layered hexagonal (held flat) AlN with Mg on 16.7% of the cation sites and Hf on 16.7% of the cation sites, clamped to the wurtzite phase's (0001) plane at +1% biaxial strain, one quasi-random Al32Mg8Hf8N48 cell
functional: DFT-PBEsol
remark: not checked against measurements
unit-cell dimension a: 3.276 Å
c-axis length: 4.453 Å

rock salt GaN with Zn on 4.17% of the cation sites and Sn on 4.17% of the cation sites, stress-free, one quasi-random Ga44Zn2Sn2N48 cell
functional: DFT (LDA)
remark: not checked against measurements
unit-cell dimension a: 4.205 Å

perovskite superlattice with SrTiO$_{3}$ and SrHfO$_{3}$ layered parallel to the (001) plane, 2 then 2 cation planes, unstressed, s.g. Pmc2₁, a ≤ b in pseudocubic axes
functional: DFT-PBEsol
remark: not checked against measurements
length of lattice vector a: 4.006 Å
b-axis length: 4.006 Å
cell length c: 3.965 Å
cell volume divided by the number of formula units: 63.61 Å^3
average inter-octahedral bond angle at the shared anions: 161.0 degrees
largest absolute difference between a cell angle and 90°: 0.2 degrees

KTaO$_{3}$ (perovskite), R$\bar{3}$m phase, (111) film, biaxial strain of -2%, a ≤ b ≤ c in pseudocubic notation
functional: r²SCAN+rVV10
remark: not checked against measurements
length of lattice vector a: 3.952 Å
b-axis length: 3.952 Å
cell length c: 3.952 Å
cell volume divided by the number of formula units: 61.65 Å^3
average inter-octahedral bond angle at the shared anions: 180.0 degrees
largest absolute difference between a cell angle and 90°: 1.4 degrees

rutile TiO$_{2}$ with 2 Ti replaced by Ga and 1 oxygen vacancy in a supercell of 8 formula units, most stable structure found, P1 symmetry, (110) film epitaxially constrained to IrO$_{2}$, axes referred to ideal rutile with a ≤ b
functional: r²SCAN+rVV10
remark: not checked against measurements; for one orientation of the dopants; the film keeps a shear from its dopants' order
length of lattice vector a: 4.463 Å
b-axis length: 4.488 Å
cell length c: 3.161 Å

planar-constrained hexagonal h-GaN with 8.33% of the cations replaced by Li and 16.7% by Zr, no applied stress, one SQS realization with cell contents Ga$_{36}$Zr$_{8}$Li$_{4}$N$_{48}$
functional: DFT-r2SCAN
remark: not checked against measurements
unit-cell dimension a: 3.403 Å
c-axis length: 4.661 Å

planar-constrained hexagonal h-GaN with 4.17% of the cations replaced by Be and 4.17% by Ti, no applied stress, one SQS realization with cell contents Ga$_{44}$Be$_{2}$Ti$_{2}$N$_{48}$
functional: DFT-r2SCAN
remark: not checked against measurements
unit-cell dimension a: 3.285 Å
c-axis length: 4.756 Å

Si/C co-doped AlN (4.17% Si on metal sites, 4.17% C on anion sites) constrained to the flat-layered hexagonal geometry, no applied stress, one SQS realization with cell contents Al$_{46}$Si$_{2}$C$_{2}$N$_{46}$
functional: DFT (LDA)
remark: not checked against measurements
unit-cell dimension a: 3.272 Å
c-axis length: 4.121 Å

planar-constrained hexagonal h-AlN with 25% of the cations replaced by Ca and 25% by Ge, no applied stress, one SQS realization with cell contents Al$_{24}$Ca$_{12}$Ge$_{12}$N$_{48}$
functional: r²SCAN+rVV10
remark: not checked against measurements
unit-cell dimension a: 3.465 Å
c-axis length: 4.433 Å

cubic AlN (aluminum nitride) (F$\bar{4}$3m)
functional: RPBE
length of lattice vector a: 4.426 Å
observed: a = 4.38 Å (zincblende, 298 K)

planar-constrained hexagonal h-GaN with 8.33% of the cations replaced by Mg and 8.33% by Ti, ε$_{xx}$ = ε$_{yy}$ = 0% referred to the wurtzite phase's (0001) plane, one SQS realization, Ga$_{40}$Mg$_{4}$Ti$_{4}$N$_{48}$
functional: DFT (LDA)
remark: not checked against measurements
unit-cell dimension a: 3.179 Å
c-axis length: 4.859 Å

zinc blende GaN co-doped with 12.5% Be and 12.5% Hf on the cation sites, no applied stress, one SQS realization with cell contents Ga$_{36}$Be$_{6}$Hf$_{6}$N$_{48}$
functional: DFT-PBEsol
remark: not checked against measurements
unit-cell dimension a: 4.491 Å

a (111) superlattice of rock-salt SrO and BaO, 2 and 2 cation planes in turn, stress-free, space group R-3m, pseudocubic axes a ≤ b ≤ c
functional: r²SCAN+rVV10
remark: not checked against measurements
length of lattice vector a: 5.332 Å
b-axis length: 5.332 Å
cell length c: 5.332 Å
cell volume divided by the number of formula units: 37.89 Å^3
largest absolute difference between a cell angle and 90°: 0.3 degrees

beryllium-doped Zn$_{0.67}$Mg$_{0.33}$O, rocksalt phase, doping level 4.17% of cation sites, no applied stress, one SQS realization with cell contents Zn$_{30}$Mg$_{16}$Be$_{2}$O$_{48}$
functional: r²SCAN+rVV10
remark: not checked against measurements
unit-cell dimension a: 4.230 Å

zinc blende Al0.75Sc0.25N with Mg on 8.33% of the cation sites and Zr on 8.33% of the cation sites, stress-free, one quasi-random Al28Sc12Zr4Mg4N48 cell
functional: r²SCAN+rVV10
remark: not checked against measurements
unit-cell dimension a: 4.569 Å

perovskite superlattice with SrZrO$_{3}$ and BaZrO$_{3}$ layered parallel to the (111) plane, 1 and 1 cation planes in turn, stress-free, space group Pmn21, pseudocubic axes a ≤ b ≤ c
functional: DFT (LDA)
remark: not checked against measurements
length of lattice vector a: 4.089 Å
b-axis length: 4.109 Å
cell length c: 4.109 Å
cell volume divided by the number of formula units: 69.05 Å^3
average inter-octahedral bond angle at the shared anions: 160.8 degrees
largest absolute difference between a cell angle and 90°: 0.1 degrees

polar orthorhombic ZrO$_{2}$ (space group Pca2_1) with 3.12% of the cations replaced by Ge and 3.12% by Ce, no applied stress, one SQS realization with cell contents Zr$_{30}$GeCeO$_{64}$
functional: DFT-PBEsol
remark: not checked against measurements
unit-cell dimension a: 5.272 Å
b-axis lattice constant: 5.055 Å
c-axis length: 5.079 Å

layered hexagonal (held flat) ZnO with Na on 8.33% of the cation sites and Ga on 8.33% of the cation sites, stress-free, one quasi-random Zn40Na4Ga4O48 cell
functional: DFT-r2SCAN
remark: not checked against measurements
unit-cell dimension a: 3.451 Å
c-axis length: 4.424 Å

zinc blende GaN with Li on 4.17% of the cation sites and Si on 8.33% of the cation sites, stress-free, one quasi-random Ga42Si4Li2N48 cell
functional: DFT (LDA)
remark: not checked against measurements
unit-cell dimension a: 4.431 Å

wurtzite AlN:Mg,Zr (25 cation% Mg, 25 cation% Zr, substituted only in every second basal plane), fully relaxed Al$_{24}$Mg$_{12}$Zr$_{12}$N$_{48}$ supercell
functional: DFT (LDA)
remark: not checked against measurements
unit-cell dimension a: 3.283 Å
c-axis length: 5.096 Å

rock-salt MgO with 2 Cd for Mg in 16 formula units, one quasi-random cell, stress-free, space group Fmmm, pseudocubic axes a ≤ b ≤ c
functional: DFT (LDA)
remark: not checked against measurements
length of lattice vector a: 4.239 Å
b-axis length: 4.239 Å
cell length c: 4.239 Å
cell volume divided by the number of formula units: 19.04 Å^3
largest absolute difference between a cell angle and 90°: 0.2 degrees

layered hexagonal (held flat) GaN with P on 4.17% of the anion sites, fully relaxed Ga$_{48}$P$_{2}$N$_{46}$ supercell
functional: DFT-PBEsol
remark: not checked against measurements
unit-cell dimension a: 3.327 Å
c-axis length: 4.830 Å

layered hexagonal (held flat) AlN with Be on 25% of the cation sites and Ti on 25% of the cation sites, stress-free, one quasi-random Al24Be12Ti12N48 cell
functional: DFT-PBEsol
remark: not checked against measurements
unit-cell dimension a: 3.252 Å
c-axis length: 4.212 Å

polar orthorhombic (Pca21) ZrO2 with Sn on 6.25% of the cation sites, (111) film at 0% biaxial strain, one quasi-random Zr30Sn2O64 cell
functional: r²SCAN+rVV10
remark: not checked against measurements
unit-cell dimension a: 5.279 Å
b-axis lattice constant: 5.053 Å
c-axis length: 5.080 Å